Calculations on AgCu2Cl4 [No. 111] with PET-MAD-S 1.6 (machine-learned potential) yield an incompressibility of 22 GPa.

With vdW-DF2, we obtain for La4NbSe2S [No. 69] a computed Eg of 0.0 eV.

Calculations on Au5Cd4 [No. 139] with OFR2 (remark: doubtful: it includes the strain energy of another functional's geometry) yield a ΔEf of -0.1 eV atom⁻¹.

With DFT (r2SCAN), we obtain for RbK2Yb3S6 [No. 12] (remark: 4f levels left out) a computed lowest direct band-gap energy E_dir of 3.232 eV.

Calculations on Ru4Fe2NiAl7 [No. 12] with hybrid DFT (HSE06) yield a magnetic moment of 0.3 μB per atom.

Calculations on MnAg7 [No. 139] with MS-PBEl yield a DOS near EF (about ±0.4 eV) of 0.312 states/eV per atom and a highest spin moment of any atom of 4.287 μB.

With PET-MAD-S 1.6 (machine-learned potential), we obtain for HfW3N4 [C2/m] a ΔEf of -0.6 eV atom⁻¹.

With DD-r²SCANH, we obtain for KScSe2 [No. 127] a computed lowest direct band-gap energy E_dir of 1.929 eV.

Calculations on C6H14Fe2N4O4Te2 [No. 2] with PET-OMat-S+D3(BJ) (machine-learned potential) (remark: without LO-TO splitting) yield a top zone-centre optical mode of 3051 1/cm.

Calculations on Mg9Te2SeC9 [No. 189] with DFT-PBEsol yield a ΔEf of 0.1 eV atom⁻¹.

With hybrid DFT (HSE06), we obtain for ordered CsAuSe0.5S2.5 [No. 5] a ΔEf of -0.5 eV atom⁻¹.

With PBEsol+DMFT, we obtain for BaV3O8 [P21/m] a largest screened d-shell local moment in the paramagnetic phase of 0.921 μB and a largest instantaneous d-electron local moment of 1.595 μB.

Calculations on AlMoN2 [No. 164] with DFT (r2SCAN) yield a DOS near EF (about ±0.2 eV) of 0.278 states/eV per atom and a mean carrier speed at the Fermi energy of 6.390 10⁵ m/s.

With DFT-PBEsol, we obtain for MnCo4Al5 [No. 123] (+0.75% [100] uniaxial strain) a lattice constant c of 14.41 Å, a crystal density of 6.133 g cm⁻³, a mean nearest-neighbour distance of 2.455 Å, a shortest Al–neighbor distance in the first coordination shell of 2.445 Å, a longest Al–neighbour distance in the first coordination sphere of 3.139 Å and a mean transverse normal strain of -0.225 %.

With DFT-PBEsol, we obtain for In4NP2Sb [No. 6] an atomic volume of 25 Å³ per atom.

Calculations on PtV2S6 [No. 12] (external pressure of 1.5 GPa) with r²SCAN+D3(BJ) yield a DOS near EF (about ±0.2 eV) of 0.167 states/eV per atom.